Simulation summary

Formula, Symmetry, Method, Computed band gap [eV]
K3NpO4(O2), P21/c, r2SCAN meta-GGA, 0.9